We ran r²SCAN on HSE06 geometries on a rhenium-on-silicon substitution (Re_Si) in α-quartz silica (charge -1, spin 2, about C2 symmetry, nucleus: Si with 4 O at 1.58 to 1.63 Å, 3.18 Å from the atom with the most spin, mean of 2 alike) (remark: the ground state is unsure) and found that its net spin on the atom (in its Voronoi cell) is 0.011 electrons. When Si on O's site in rhombohedral YOF (R-3m) is calculated with r²SCAN with HSE06 band edges (remark: an unsure finite-size correction), the zero phonon line (hole capture at charge +2) is 3.66 eV, the relaxation energy (hole capture at charge +2) is 1.27 eV, the mean phonon energy (hole capture at charge +2) is 59 meV, the lower bound on the Huang Rhys factor (hole capture at charge +2) is 21.6, the classical barrier to nonradiative capture (hole capture at charge +2) is 1.14 eV and the emission width at 300 K (hole capture at charge +2) is 0.71 eV. When a t-HfO₂ (100) slab in vacuum (P42/nmc, 8 cation layers) (1 O removed from each face of the 37 Å² slab cell with 2 F added for each one, indexed using cell edges of 3.6, 3.6 and 5.2 Å) is calculated with one-shot HSE06 on r²SCAN+rVV10 orbitals and geometries (remark: not checked against measurements; it may have no barrier to the lower form; only metastable; the k-mesh can miss a band edge), the electron affinity (from the bulk band edge, face with the higher vacuum level) is 3.64 eV and the electron affinity (from the bulk band edge, face with the lower vacuum level) is 3.01 eV. When a V_O filled by one H in amorphous In-Zn-O, In:Zn = 1:2 (averaged over sites) is calculated with HSE06 (relaxed in HSE06) (remark: a learned potential made the glass; not checked against measurements), the reaction energy per H of filling the vacancy from H2 gas (negative if favourable) (charge 0 when empty and +1 when filled, Fermi level at the conduction band minimum) is -0.55 eV and the reaction energy per H of filling the vacancy from H2 gas (negative if favourable) (charge +2 when empty and +1 when filled, Fermi level at the conduction band minimum) is -0.28 eV. We ran RPBE//rev-vdW-DF2 on the reaction Ru(chd)(CO)3* + O* → Ru(cyclo[CH2CHCHCHCHCH])(CO)3* + OH* on Ru(0001) precovered with 7.5 O per nm² (1.59 nm² cell, chd: 1,3-cyclohexadiene) and found that its activation barrier from the separately adsorbed reactants is 1.82 eV. We ran DFT (PBEsol) on the B step (close-packed, with a triangular microfacet) on the (111) surface of Ir (Fm-3m) (unreconstructed, one layer high, from the vicinal (553) surface with terraces 10.2 Å wide) (remark: such dipoles came out smaller than the few measured ones) and found that its step dipole moment per period (positive if it lowers the work function) is 0.184 D. When the gas-phase reaction Mo(NtBu)2(OiPr)2 → Mo(NtBu)2H(OiPr) + Me2CO is calculated with transition-state theory on r²SCAN-D4//PBE0-D3(BJ) (remark: not checked against measurements; the saddle lies below the separated products), the log10 of the high-pressure rate constant in s⁻¹ (200 °C) is -2.8, the log10 of the high-pressure rate constant in s⁻¹ (300 °C) is 0.1 and the log10 of the high-pressure rate constant in s⁻¹ (400 °C) is 2.2. When the decomposition of surface-bound SiICH₃ to surface-bound SiCH₃ and iodine adatom on Mo(110) is calculated with harmonic transition-state theory on RPBE//rev-vdW-DF2 (remark: no saddle, as the path falls straight to the products; a reactant or product has no intact minimum), the log10 of the backward rate constant in s⁻¹ (300 °C, per site at unit coverages) is -0.9. When (Sb, N) co-doped anatase TiO₂ (2 Sb_Ti + 2 N_O in 8 f.u.) (lowest-energy configuration found, zero stress, space group Pmm2, ideal anatase axes a ≤ b) is calculated with DFT-LDA (remark: not checked against measurements; functionals disagree on whether it's polar; includes local shifts around the defects), the mean polar displacement of Ti along a is 0.000 Å, the mean polar displacement of Ti along b is 0.000 Å and the mean polar displacement of Ti along c is 0.036 Å. When the reaction Si-H + CH3OH → Si-OCH3 + H2 of one molecule with one Si-H bond in amorphous SiN:H network in which H makes up 20% of the atoms (Si₄₄N₆₂H₂₆ cell) (at one 1.47 Å bond picked as typical, with the attacked Si bonded to H at 1.47, N at 1.70, N at 1.73 and N at 1.78 Å, and the leaving H to 1 Si, in the product) is calculated with r²SCAN+rVV10 (remark: the glass is a bond-switching model), the distance from the attacked Si to the molecule's O is 1.63 Å. We ran r²SCAN ΔSCF on boron at a substitutional site next to an interstitial nickel atom (B_Si–Niᵢ) in diamond cubic silicon (charge -1, atom: Ni with 1 B at 2.02 Å and 6 Si at 2.37 to 2.48 Å, part of the defect) (remark: such values missed their lab check, which had only other elements; one k-point can split like atoms by about 0.3 eV) and found that its core-level Ni 2p binding-energy shift (relative to interstitial Ni at charge 0) is -0.53 eV, its initial-state part of the Ni 2p shift (relative to interstitial Ni at charge 0) is -0.33 eV and its final-state (screening) part of the Ni 2p shift (relative to interstitial Ni at charge 0) is -0.20 eV. We ran transition-state theory on rev-vdW-DF2//r²SCAN+rVV10 on the etch step (*N)2(*NH)Si(NH2) + HF(g) → (*N)(*NH)SiF(NH2) + *NH (HF breaking the Si-N back bond (to *N), with a neighbouring group of the surface as the proton's relay) on β-Si3N4(0001) with 6.0 NH2 and 6.0 NH per nm² (1.50 nm² cell) (remark: r2SCAN+rVV10 missed its lab check on barriers) and found that its log10 of the rate of crossing the barrier in s⁻¹ (from the gas at 1 Torr, per free site, 250 °C) is -9.8, its log10 of the rate of crossing the barrier in s⁻¹ (from the gas at 1 Torr, per free site, 600 °C) is -5.0, its log10 of the rate constant of crossing the barrier in s⁻¹ (from the adsorbed state, 25 °C) is -20.3, its log10 of the rate constant of crossing the barrier in s⁻¹ (from the adsorbed state, 250 °C) is -6.3 and its log10 of the rate constant of crossing the barrier in s⁻¹ (from the adsorbed state, 600 °C) is 1.2. We ran HSE06 on r²SCAN geometries on an O atom (bonded to 2 In and 1 Ga; 3.16 Å from the defect) at an O vacancy (charge 0; the missing O was bonded to 3 In and 1 Zn; nearest metals Zn at 1.6 Å, In at 1.9 Å, In at 2.5 Å, In at 2.9 Å and In at 3.1 Å) in amorphous In-Ga-Zn-O (In:Ga:Zn = 3:1:2) (remark: such values missed their lab check; a learned potential made the glass; it may ionize in a larger cell) and found that its quadrupole coupling C_Q of ¹⁷O is 4.46 MHz. When a short-circuited ZrB₂(0001)/Hf₀.₅Zr₀.₅O₂(001)/ZrB₂(0001) capacitor with a polar Pca2_1 film and B-terminated electrodes (8 cation layers thick, ordered alloy, AlB₂-type ZrB₂ strained to match the film, abrupt interfaces, single domain, polarization relative to cubic fluorite) is calculated with TASK on r²SCAN+rVV10 geometries (remark: the same calculation in r2SCAN+rVV10 missed its lab check; includes any change in the interface's bonding), the change in the electron barrier on polarization switching (pointing away from the electrode minus toward it) is -0.46 eV. We ran HSE06 on r²SCAN+rVV10 geometries on polar orthorhombic (Pca21) HfO2 with Ti on 9.38% of the cation sites (stress-free, one quasi-random Hf29Ti3O64 cell, uniform polarization reversal with the polar and spacer layers swapping roles) (remark: not checked against measurements; may be too low, as this method's own top may lie elsewhere) and found that its switching barrier is 15.3 meV per formula unit. When the reaction 2 Ni(acac)2(g) + SiHCl3(g) + 3 H2(g) → Ni2Si(s) + 4 CH3C(O)CHCCH2(g) + 3 HCl(g) + 4 H2O(g) (acac: acetylacetonate) is calculated with r²SCAN+rVV10//rev-vdW-DF2 (remark: this method missed its lab check, putting depositions too far uphill), the electronic reaction energy is 8.38 eV, the reaction free energy with each gas at 1 bar (200 °C) is 3.52 eV, the reaction free energy with each gas at 1 bar (300 °C) is 2.55 eV and the reaction free energy with each gas at 1 bar (400 °C) is 1.58 eV. When the reaction Ir(Me-amd)(CO)2* → Ir(CO)2* + Me-amd* on Si-terminated IrSi(011) (axes b < a < c) (Me-amd: N,N'-dimethylacetamidinate) is calculated with RPBE//rev-vdW-DF2 (remark: this method puts whole depositions too far uphill), the reaction energy (each species adsorbed separately) is -1.31 eV. When a hydroxyl's O at interstitial H (charge -1; with two electrons trapped on metals) in InGaZnO₄ (amorphous, quench rate = 3 K/ps) is calculated with HSE06 ΔSCF on r²SCAN geometries (remark: a learned potential made the glass; without the cell's charged background, about 0.2 eV higher per unit of positive charge; some sites may ionize in a larger cell; some sites aren't minima in HSE06; most sites include a lasting rearrangement of the glass; most sites are probably less stable than at charge +1), the core-level O 1s binding-energy shift (relative to its element's mean in the defect-free film, mean over the 3 sites where it's bonded to 1 In and 1 Zn) is 0.15 eV and the core-level O 1s binding-energy shift (relative to its element's mean in the defect-free film, mean over the 3 sites where it's bonded to 1 In and 2 Zn) is 0.71 eV. When the etch step (*Ge)2(*GeH)GeH + HCl(g) → (*Ge)2GeHCl + *GeH2 (HCl breaking the Ge-Ge dimer bond) on Ge(100)-(2×1), with one H on each dimer atom (1.28 nm² cell) is calculated with r²SCAN+rVV10, the change in the cell's outward dipole (at the transition state, from the surface before the step) is -0.49 e Å, the Hirshfeld charge of the reacting Cl atom (at the transition state) is -0.29 e, the Hirshfeld charge of the reacting H atom (at the transition state) is -0.04 e and the change in the cell's outward dipole (with the products adsorbed, from the surface before the step) is -0.20 e Å. When gaseous GaH(OMe)2 (name: hydridodimethoxogallium) is calculated with ωB97M-V//ωB97X-D3(BJ), the O 2p share of the orbital emptied by vertical ionization is 78 %, the H 1s share of the orbital emptied by vertical ionization is 14 %, the C 2p share of the orbital emptied by vertical ionization is 6 % and the root-mean-square radius of the orbital emptied by vertical ionization is 2.0 Å. We ran scalar-relativistic r²SCAN on an isolated system of one neutral sodium atom and one neutral arsenic atom (state: lowest found, energy reference: free atoms) (remark: not checked against measurements) and found that its interaction energy (1.8 Å apart) is 2.959 eV, its interaction energy (2 Å apart) is 0.931 eV, its interaction energy (2.2 Å apart) is -0.375 eV and its interaction energy (2.4 Å apart) is -1.034 eV. We ran RPBE//rev-vdW-DF2 on Co(CO)₂(NO)* dissociation into Co(CO)₂* and NO* on the Co/Si-terminated CoSi₂(110) surface and found that its activation barrier from the adsorbed reactant is 0.42 eV. When the gas-phase dissociation GaMe2(dmp) → GaMe(dmp) + CH3 (dmp: 3-dimethylaminopropyl) is calculated with B2GP-PLYP-D3(BJ)//ωB97X-D3(BJ) (remark: not checked against measurements), the bond dissociation energy at 0 K is 3.29 eV. We ran PBE0-D3(BJ)//ωB97X-D3(BJ) on the gas-phase dissociation C3H6 → allyl + H (parent molecule: propene, allyl: allyl radical) (remark: not checked against measurements) and found that its bond dissociation energy at 0 K is 3.53 eV. We ran RPBE//r²SCAN+rVV10 on the removal of one surface atom as H2O(g) on fluorinated wz-ZnO(0001) (5.6 μ-F/nm²) + 5.5 adsorbed HF/nm² (simulation cell with a 1.08 nm² cross-section parallel to the surface) (remark: not checked against measurements; a rebuilt layer, which a real surface needn't reach; an upper bound; the polar slab has an unscreened field) and found that its removal energy (at the easiest site found, with any ligands taken from the surface) is 1.73 eV. When the aqueous equilibrium [In(C3H4N2)(H2O)5]³⁺ + C3H4N2 ⇌ [In(C3H4N2)2(H2O)4]³⁺ + H2O (ligand, in any protonation state: pyrazole) is calculated with LC-ωPBE-D3(BJ)/SMD//B3LYP-D4 with no outer waters (remark: the same calculation in ωB97M-V/SMD missed its lab check; the method's mean absolute error on like measurements is 8.8 log units; a structure keeps a stray imaginary mode), the log10 of the binding constant at 25 °C is 4.1. We ran r²SCAN-D4//ωB97X-D3(BJ) on the electron-impact fragmentation of ZrCl₃(NC₄H₈) gas into the cation ZrCl₂(NC₄H₈)⁺ and the atomic anion Cl⁻ (ligand: pyrrolidino) (remark: not checked against measurements) and found that its thermochemical threshold energy at 0 K is 8.08 eV. We ran scalar-relativistic CCSD(T) on an isolated system of one neutral calcium atom and one neutral tellurium atom (lowest-energy electronic solution found, classical scattering integral over the repulsive part of the pair potential, energy as ECM) (remark: not checked against measurements) and found that its momentum-transfer cross section (at 100 eV) is 4.98 Å², its momentum-transfer cross section (at 300 eV) is 2.92 Å², its momentum-transfer cross section (at 1000 eV) is 1.46 Å² and its momentum-transfer cross section (at 3000 eV) is 0.724 Å². When an isolated Si adatom on Ag(111) is calculated with DFT (PBEsol) (remark: not checked against measurements), the adsorption energy from the free atom (negative if bound) is -3.635 eV. We ran B2GP-PLYP-D3(BJ)//ωB97X-D3(BJ) on the electron-impact fragmentation of SiHFCl₂ gas into the cation SiHCl₂⁺ and the atomic anion F⁻ (remark: not checked against measurements) and found that its thermochemical threshold energy at 0 K is 10.99 eV. We ran ωB97M(2)//PBE0-D3(BJ) on the gas-phase reaction CH3CH(CH3)NC(CH3)NC(CH3)CH3 → CH3C(CH3)NC(CH3)NH + CH3CHCH2 (remark: the same calculation in ωB97M-V missed its lab check on main-group barriers) and found that its activation enthalpy at 298 K (one step) is 280.7 kJ/mol. We ran r2SCAN meta-GGA on interstitial H (charge -1) in amorphous In-Ga-Zn-O (In:Ga:Zn = 2:1:3) (remark: not checked against measurements; a learned potential made the glass; without the cell's charged background, about 0.2 eV higher per unit of positive charge; with the core hole its sign may differ; some sites aren't minima in HSE06; some sites include a lasting rearrangement of the glass; most sites probably have a lower form) and found that its initial-state O 1s binding-energy shift (averaged over the O within 4 Å of the defect, relative to the same atoms without it, mean over 8 sites) is -0.09 eV, its initial-state O 1s binding-energy shift (averaged over the O within 4 Å of the defect, relative to the same atoms without it, lowest of 8 sites) is -0.15 eV and its initial-state O 1s binding-energy shift (averaged over the O within 4 Å of the defect, relative to the same atoms without it, highest of 8 sites) is 0.01 eV.